r²SCAN predicts that the Ta-Nb-Ru compound Ta3NbRu4 (space group I4/mmm) (uniaxial strain ∥ [110]: +1.6%) has a density of states within about 0.2 eV of the Fermi level of 0.802 states/eV per atom, an energy relative to the unstrained cell of 4.384 meV/atom and a uniaxial stress, positive in tension of 5.345 GPa.